Calculated properties

- Ca4SiSBr2 (space group Cccm): r²SCAN+rVV10 calculated E_gap 0.4 eV
- BaCrO2 (space group P4/mmm): r²SCAN+U+rVV10 calculated E_gap 0.5 eV